Simulation summary

With rev-vdW-DF2 + harmonic transition-state theory, we obtain for outward diffusion of N at the Ru(0001) surface (1.7 N atoms/nm², from its most stable site up to 2.15 Å deep to that on the surface) a log₁₀[k(200 °C)/s⁻¹] of 7.7, a log₁₀[k(300 °C)/s⁻¹] of 8.7 and a log₁₀[k(400 °C)/s⁻¹] of 9.4.
Calculations on the reaction SiBr4* → SiBr3* + Br* on Si-terminated tetragonal MoSi2(112) with r2SCAN+rVV10//rev-vdW-DF2 (remark: not checked against measurements) yield a reaction energy for separately adsorbed reactants and products of -1.72 eV.
Calculations on the etch step (*O)3SiH + HF(g) + NH3(g) → (*O)3SiF + H2(g) + NH3(g) (HF replacing H, with NH3 as the proton's relay) on α-cristobalite SiO2(101) with 4.9 Si-H per nm² (cell area 1.63 nm²) with RPBE//r2SCAN+rVV10 (remark: r2SCAN+rVV10 missed its lab check on barriers; a higher saddle may lie on the way; the saddle covers only a later part of the step; the saddle covers only part of the step) yield a reverse barrier from the adsorbed products of 1.71 eV.
Calculations on GeF3 → GeF2 + F (gas phase) with CCSD(T)//ωB97X-D3(BJ) (remark: not checked against measurements) yield a D_0 of 2.86 eV.
Calculations on a free-standing (011) film of 8 cation layers cut from polar orthorhombic (Pca21) Hf0.5Zr0.5O2 (polar axis c, Hf and Zr in alternate planes, with 3 H2O taken up on each face per 37 Å² cell) with LDA on r2SCAN+rVV10 geometries (remark: the same calculation in r2SCAN+rVV10 missed its lab check; includes the effect of the field from its faces' net charge; rough, as the bare film leaves this phase) yield an average adsorption energy E_ads per H2O molecule, referenced to the clean slab (negative if favourable) of -1.465 eV.
Calculations on B2 PdLu with TASK (remark: not checked against measurements) yield a total Fermi surface area, summed over both spins of 36.4 Å⁻², an average carrier speed at the Fermi level of 9.65 ×10⁵ m/s and a DOS at E_F of 0.476 states/(eV atom).
Calculations on the 180° domain wall on (11-20) in wurtzite BeO (the armchair inversion boundary, at -2% biaxial strain across the polar axis) with HSE06 on r2SCAN+rVV10 geometries (remark: not checked against measurements) yield a domain wall formation energy (DWE) of 259.7 mJ/m² and a ΔE‡ for a one-step displacement of the whole domain wall, per wall area of 333.7 mJ/m².
Calculations on the gas-phase protolysis CuCl + CH3CH(CH3)OH → Cu(CH3CH(CH3)O) + HCl with collision-limit rate theory on PW6B95-D3(BJ)//ωB97X-D3(BJ) (remark: the same calculation in ωB97M-V missed its lab check on rates; no saddle was found, and the real rate may be far lower; the pair may be trapped as a complex) yield a log10 of an upper limit on the rate constant (cm³ molecule⁻¹ s⁻¹) at 100 °C in the high-pressure limit of -26.9, a log10 of an upper limit on the rate constant (cm³ molecule⁻¹ s⁻¹) at 200 °C in the high-pressure limit of -23.3, a log10 of an upper limit on the rate constant (cm³ molecule⁻¹ s⁻¹) at 300 °C in the high-pressure limit of -21.0 and a log10 of an upper limit on the rate constant (cm³ molecule⁻¹ s⁻¹) at 400 °C in the high-pressure limit of -19.4.
With B2GP-PLYP-D3(BJ)//ωB97X-D3(BJ), we obtain for gaseous RuMe2 (name: dimethylruthenium) (remark: not checked against measurements; spin-contaminated) an EA (vertical) of 0.42 eV.
Calculations on substitutional C at a site 4.5 Å below the Ti(0001) surface (off-site relaxation of C) with rev-vdW-DF2 (remark: this method missed its lab check on pure metals; magnetic, but relaxed without spin; metastable, as a structure with a displaced host atom lies over 1 eV lower) yield a formation energy of substitutional C at the Ti site with respect to CH4(g) − 2 H2(g) and Ti(s) of 2.23 eV.
Calculations on wz-Al0.67Sc0.33N:Mg,Si with 8.33% Mg and 8.33% Si as percentages of all cation sites (single-domain, fully relaxed Al24Sc16Si4Mg4N48 supercell, one special quasi-random structure) with LDA (remark: the same calculation in r2SCAN+rVV10 missed its lab check) yield a piezo coefficient d33 of 46.6 pm/V, a piezo coefficient d31 of -16.1 pm/V, a piezo coefficient d15 of -2.7 pm/V and an effective d33,f of a film clamped by its substrate, along c of 19.17 pm/V.
With ωB97M-V//r2SCAN+rVV10, we obtain for Ta(NMe2)5 adsorbed on amorphous Al2O3 with 7.2 F per nm² (molecular adsorbate, areal density 0.45 nm⁻²) (remark: not checked against measurements; partly dissociated, with a bond stretched by over 18%; one small patch, and a learned potential made the glass; the surface is metastable, as it has a lower form; a bond of the surface opens) a binding energy to the surface (negative if bound) of -2.28 eV.
Calculations on the gas-phase reaction Zr(OtBu)4 + HF → ZrF(OtBu)3 + tBuOH with PBE0-D3(BJ) (remark: not checked against measurements; the saddle lies below the separated products; the reactants first form a complex; the barrier from the reactants' complex may be much higher) yield a ΔH^‡ at 298 K for one step, referenced to isolated reactants of -47.7 kJ/mol and an entropic term ΔS‡ of the one-step barrier at 298 K and 1 bar, measured from separated reactants of -182 J/(mol K).
Calculations on a Zn atom (neighbours O at 1.94, 1.99 and 2.12 Å; H at 1.54 Å; nearest metal Zn at 3.05 Å; 1.54 Å from the defect) at an O vacancy holding one H (charge -1; as H on metal; the missing O was bonded to 2 Ga and 2 Zn; nearest metals Zn at 2.0 Å, Ga at 2.0 Å, Zn at 2.0 Å, Ga at 2.4 Å and Zn at 3.3 Å) in amorphous InGaZnO4 with r2SCAN (remark: such values missed their lab check; a learned potential made the glass; metals trap two of the electrons, and in HSE06 such forms are almost never as stable as charge +1) yield a QCC C_Q for Zn-67 of -30.6 MHz and a quadrupole asymmetry parameter η of 0.71.
Calculations on a shorted capacitor of polar (Pca21) Hf0.5Zr0.5O2 (001) between Mo(110) electrodes (8 cation planes thick, ordered alloy, bcc Mo strained to fit the film, abrupt single-domain model, polarization counted from cubic fluorite, with Ta in place of all the outermost cations and 1/2 O added for each outermost cation at its top interface, polarized toward the top interface, at the interface that the polarization points away from) with r2SCAN+rVV10 (remark: not checked against measurements) yield a distance between the film's outermost cation plane and the first electrode plane of 2.78 Å, a Δz_buckling (first electrode layer) of 0.27 Å, a net Bader charge on the half of the electrode adjacent to the interface of 3.02 e/nm², an average Bader charge of the film's outermost O atoms of -1.25 e and a height of the film's outermost O atom relative to its last cation plane of 1.48 Å.
Calculations on the etch step *NH + HBr(g) → Br (on 1 Al) + *NH-H (HBr splitting its H-Br bond) on AlN(10-10) with all outermost Al and N atoms singly capped by F and H respectively (cell area 0.93 nm²) with r2SCAN+rVV10 (remark: so low a frequency is only rough) yield a lower bound on the magnitude of the TS imaginary frequency of 163 cm⁻¹.
Calculations on an isolated pair of neutral Ne and Al atoms (lowest electronic state found) with scalar-relativistic r2SCAN yield an E(next) − E(lowest) for the electron configurations found at R = 0.1 Å of 0.75 eV, an E(next) − E(lowest) for the electron configurations found at R = 0.6 Å of 0.46 eV, an E(next) − E(lowest) for the electron configurations found at R = 0.7 Å of 0.10 eV, an E(next) − E(lowest) for the electron configurations found at R = 2.2 Å of 0.85 eV, an E(next) − E(lowest) for the electron configurations found at R = 2.4 Å of 0.60 eV and an E(next) − E(lowest) for the electron configurations found at R = 2.6 Å of 0.42 eV.
Calculations on silver subfluoride (Ag2F) in P-3m1 (r²SCAN geometry) with HSE06 + Boltzmann transport with a constant mean free path (remark: not checked against measurements) yield a relative resistivity change in a transverse magnetic field (orbital effect, averaged over three axes, B times mean free path of 100 T nm) of 0.13 %, a relative resistivity change in a transverse magnetic field (orbital effect, averaged over three axes, B times mean free path of 1000 T nm) of 11 %, a longitudinal orbital MR (three-axis average, field × mean free path = 100 T nm) of 0.028 % and a longitudinal orbital MR (three-axis average, field × mean free path = 1000 T nm) of 2.3 %.
With r2SCAN+rVV10, we obtain for tin-doped HfO2, orthorhombic, space group Pbcn (No. 60), 12.5% cation-site doping (zero external stress, random alloy modelled by one Hf28Sn4O64 SQS) (remark: not checked against measurements) an energy referenced to the polar Pca21 structure of 19.4 meV per formula unit.
With HSE06 ΔSCF, we obtain for an O atom (bonded to 2 Si at 1.62 to 1.63 Å with an angle of 125°; 6.1 Å into the amorphous SiO2 from the interface) in a stack of nitrided SiO2 layer on (11-20)-oriented 4H-SiC (remark: atoms' shifts narrowly missed their lab check; one small model of the interface) an O 1s chemical shift from the average binding energy in the bulk-like region of the amorphous SiO2 of -0.12 eV.
With r2SCAN+rVV10, we obtain for the reaction O-H* + MoO2Cl2 → O-MoO2Cl* + HCl at a full inhibitor layer of ethanol (bound by EtOH + OH* → C2H5O* + H2O; 4.5 per nm²), less one molecule per cell, on hydroxylated m-ZrO2(-111) with 4.5 × 10¹⁴ bridging OH/cm² (surface cell area 1.33 nm²) (remark: an unconfirmed saddle) a Bader atomic charge of the O atom taking part in the reaction, at the transition state of -1.25 e, a Bader atomic charge of the H atom taking part in the reaction, at the transition state of 0.60 e, a Bader atomic charge of the Mo atom taking part in the reaction, at the transition state of 2.67 e and a Bader atomic charge of the Cl atom taking part in the reaction, at the transition state of -0.75 e.
Calculations on rocksalt MgO with 4 Mg replaced by Be in a supercell of 16 formula units (one quasi-random supercell, (001)-oriented film, 0% epitaxial strain, P1 symmetry) with r2SCAN+rVV10 (remark: not checked against measurements) yield an average bond length at the Be sites of 1.593 Å, a shortest Be bond length of 1.548 Å, an effective coordination number (ECoN) of Be of 2.9, a maximum deviation of beryllium from its ideal crystallographic position of 0.95 Å, an average bond length at the Mg sites of 2.079 Å and a shortest Mg bond length of 1.969 Å.
Calculations on a complex of a substitutional C dopant and a substitutional Sb dopant in diamond cubic elemental silicon (q = -1) with r2SCAN (remark: such values missed their lab check; one k-point can split like atoms by about 0.3 eV; the frozen core may make Si's shifts 10 to 20% too large) yield an initial-state Si 2p core-level binding-energy shift relative to the perfect crystal, averaged over 3 atoms 4.5 Å from the defect center of -0.43 eV, an initial-state Si 2p core-level binding-energy shift relative to the perfect crystal, averaged over 2 atoms 4.7 Å from the defect center of -0.29 eV and an initial-state Si 2p core-level binding-energy shift relative to the perfect crystal, averaged over 3 atoms 5.2 Å from the defect center of -0.31 eV.
Calculations on the dissociation of adsorbed Al(N(CH3)2)F into adsorbed Al(N(CH3)2) and adsorbed F on the Al-terminated Al3Ta(110) surface with RPBE//rev-vdW-DF2 (remark: this method puts whole depositions too far uphill) yield a reaction energy for separately adsorbed reactants and products of 0.83 eV.